Computed values

At the rev-vdW-DF2 level, a cluster of 2 iridium atoms on an octahedrally coordinated (1T) HfS2 monolayer (lowest-energy configuration found, surface reaction allowed) (remark: the same calculation in r2SCAN+rVV10 missed its lab check; it reacts with the surface, and a lower structure may well be missing) shows a binding energy per atom relative to isolated adatoms (positive = bound) of 1.07 eV, an energy per metal atom referenced to the bulk phase of the metal of 1.38 eV and a binding energy per atom relative to free atoms (positive = bound) of 6.33 eV.

At the GGA-PBEsol level, wurtzite AlN doped with 4.17% Yb on the cation sites (zero pressure, one Al46Yb2N48 SQS) (remark: the same calculation in r2SCAN+rVV10 missed its lab check) shows a high-frequency relative permittivity ε∞ perpendicular to c of 4.67 and an ε∞ (E ∥ c) of 4.89.

At the HSE06 (partly with r2SCAN force constants) + T-matrix and Boltzmann transport level, a Co atom occupying a Ga lattice site (CoGa) in 3C-GaP (-1 charge state with 3 unpaired e⁻, excluding scattering by free carriers) (remark: the same calculation in r2SCAN missed its lab check on dopants that give free carriers; the defect's scattering is probably a little low; leaves out scattering by the defect's spin or reorientation; the change in the bonds probably reaches beyond the atoms calculated) shows a κph (T = 300 K, n_def = 1 × 10¹⁷ cm⁻³) of 114 W/m-K, a lattice thermal conductivity at 300 K for a defect concentration of 1 × 10¹⁸ cm⁻³ of 114 W/m-K, a κL at 300 K with 1 × 10¹⁹ defects/cm³ of 111 W/m-K, a lattice thermal conductivity at 300 K for a defect concentration of 1 × 10²⁰ cm⁻³ of 90.9 W/m-K and a lattice thermal conductivity κL (300 K, 1e21 defects/cm³) of 44.6 W/m-K.

According to PBEsol ΔSCF on r2SCAN+rVV10 geometries, a C atom (in C12H11Mo; bonded to H, 2 C and Mo, and to Mo of the surface; C-C 1.43 to 1.47 Å, C-Mo 2.47 Å, C-surface Mo 2.70 Å) of reacted Mo(C6H6)2 (split into C12H11Mo (on Mo) and H (on Mo)) on bare Mo(110) (coverage 0.89 per nm²) (remark: its lab check passed, but had no case like this; other products may be lower) has a binding energy of the C 1s photoemission line (zero at the Fermi level, calibrated using one measured line) of 284.38 eV.

According to ωB97M-V/SMD//B3LYP-D4, the first transition state in the aqueous cleavage of the Si-Si bond of Si(OH)2F-SiH3 (a cluster model of silicon) by HF2⁻ (3 further explicit waters, etchant at 1 mol/L, associative path; at this point: Si-F forms) has a Wiberg bond index of the Si–Si bond to the leaving group of 0.90, an IAO atomic charge at the Si centre of 1.59 e, a leaving Si atom charge (IAO) of 0.30 e and a Wiberg index of the developing Si···F bond of 0.16.

At the r2SCAN meta-GGA level, a Ga atom (neighbours O at 1.87, 1.87 and 1.89 Å; H at 1.54 Å; nearest metal In at 3.00 Å; 1.54 Å from the defect) at interstitial H (charge -1; as H on metal; nearest metals Ga at 1.5 Å, In at 2.3 Å, In at 2.9 Å, In at 3.1 Å and In at 3.3 Å) in amorphous 2:1:1 indium-gallium-zinc oxide (remark: such values missed their lab check; a learned potential made the glass; usually not the lowest form at this charge; includes a lasting rearrangement of the glass; the sign means little, as η is near 1) shows a ⁷¹Ga quadrupolar coupling constant C_Q of 28.9 MHz and an asymmetry parameter of the nuclear quadrupole interaction of 0.97.

According to r2SCAN+rVV10, Sr in place of Hf at the 180° domain wall on (100) in polar orthorhombic (Pca21) HfO2 (with the tetragonal pattern reversed and the polar layers in register, charge -2, defect at (0, 0, 0) of the non-polar parent's cell, one defect per 51 Å² of wall) (remark: not checked against measurements; uncorrected for its images' field, which can attract the wall) has a defect–domain-wall binding energy (positive = attractive) of 0.332 eV and a magnitude of the defect energy difference between the two domains of 0.004 eV.

According to HSE06 on r2SCAN geometries, an O atom (bonded to 1 In, 1 Ga and 2 Zn; to 1 In, 1 Ga and 1 Zn without the defect; 3.10 Å from the defect) at interstitial H (charge -1; as H on metal; nearest metals Zn at 1.7 Å, Zn at 1.8 Å, Ga at 3.3 Å, In at 3.5 Å and In at 3.6 Å) in reduced-density amorphous InGaZnO4 (ρ = 5.24 g cm⁻³) (remark: such values missed their lab check; a learned potential made the glass; usually not the lowest form at this charge; includes a lasting rearrangement of the glass) has a ¹⁷O NMR quadrupolar coupling parameter C_Q of -3.12 MHz.

At the ωB97M-V//r2SCAN+rVV10 level, the reaction O-H* + Mo(NMe2)4 → O-Mo(NMe2)3* + HNMe2 (Mo(NMe2)4 = tetrakis(dimethylamido)molybdenum) on amorphous Al2O3 film surface with an areal OH density of 7.2/nm² (1.11 nm² supercell) (remark: r2SCAN+rVV10 missed its lab check on barriers; a lower path may exist; a lower, reacted state exists; a structure isn't fully relaxed; one patch of a glass that a learned potential made; the slab has a lower form) shows a ΔE‡ (from the adsorbed state) of 0.52 eV.

According to ωB97M-V/SMD//B3LYP-D4, the aqueous cleavage of the Si-O bond of SiF-O at a corner of the cage Si4O6, whose other corners bear H (a cluster model of SiO2) by OH⁻ (microsolvated by 3 extra waters, 1 mol/L etchant, associative route) (remark: this method missed its lab check) has a gas-phase electronic energy term in the Gibbs free energy barrier ΔG‡ at 25 °C of -42.5 kJ/mol, an implicit-solvent correction to the activation free energy at 25 °C of 21.2 kJ/mol, a vibrational zero-point term in the activation Gibbs energy at T = 25 °C of 7.0 kJ/mol, a thermal enthalpy component of the free energy barrier at 25 °C of 0.0 kJ/mol and an activation entropy term −TΔS‡ at 25 °C of 53.0 kJ/mol.

According to scalar-relativistic r2SCAN, a pair of neutral Tc and Hf atoms in vacuum (lowest-lying state found, classical elastic scattering, repulsive part of the interaction, Hf initially at rest, vs. Tc lab kinetic energy) (remark: not checked against measurements) has a nuclear stopping power per unit atomic number density at 155 eV of 324 eV Å², a nuclear stopping power per unit atomic number density at 465 eV of 666 eV Å², a nuclear stopping power per unit atomic number density at 1549 eV of 1330 eV Å² and a nuclear stopping power per unit atomic number density at 4646 eV of 2250 eV Å².

According to optB88-vdW//rev-vdW-DF2, the reaction Co(CH2CHCH2)(CO)3(g) → Co(s) + C2H4(g) + 1/2 C2H2(g) + 3 CO(g) (remark: this method missed its lab check, putting depositions too far uphill) has a reaction energy (electronic) of 3.69 eV, a ΔG_rxn (200 °C, each gas at 1 bar) of 0.99 eV, a ΔG_rxn (300 °C, each gas at 1 bar) of 0.48 eV and a ΔG_rxn (400 °C, each gas at 1 bar) of -0.02 eV.

At the r2SCAN + T-matrix and Boltzmann transport level, a P atom occupying an O lattice site (PO) in monoclinic HfO2 in P21/c (P relaxed away from the three-coordinate oxygen site, resembling a vacancy–interstitial complex, +5 charge state, 1×10²⁰ defects per cm³, electron–phonon scattering not included, axes a, b, c in order of increasing length) (remark: this method missed its lab check on dopants that give free carriers; the defect's scattering is probably a little low; the host's anharmonic force constants fit less well than usual) shows a κph (∥ a, 300 K) of 8.89 W/m-K, a lattice thermal conductivity along the b axis at 300 K of 9.57 W/m-K and a κph (⊥ ab, T = 300 K) of 7.81 W/m-K.

According to transition-state theory on optB88-vdW//r2SCAN+rVV10, the reaction Ru(EtCp)2 → C14H17Ru* + H* (by C-H scission; Ru(EtCp)2 = bis(ethylcyclopentadienyl)ruthenium) at a full inhibitor layer of CF3COOH (bound by CF3COOH → C2O2F3* + ½ H2; 6.1 per nm²), less one molecule per cell, on Cu (111), bare (in-plane cell area 1.48 nm², pressure of the gas 10 Pa) (remark: not checked against measurements; with estimated vibrations) has a log10 kr (reverse reaction, kr in s⁻¹) at 250 °C of 11.7 and a log10 of the reaction probability per impingement at T = 250 °C of -6.3.

At the ωB97M-V//ωB97X-D3(BJ) level, gaseous CrOCl⁺ (triplet, cation of: chlorooxochromium) (remark: the singlet is spin-contaminated, so the true gap is probably about twice this; a ground state's spin is unsure) shows a singlet–triplet electronic energy gap (ES − ET) of 0.51 eV.

At the r2SCAN meta-GGA level, Hf2Si in I4/mcm (r2SCAN structure) shows a ρλ along the a axis at constant λ of 31.6 ×10⁻¹⁶ Ω m², a ρ₀λ product along c (constant mean free path approximation) of 11.9 ×10⁻¹⁶ Ω m² and a ρλ product (constant mean free path, from the direction-averaged conductivity) of 20.4 ×10⁻¹⁶ Ω m².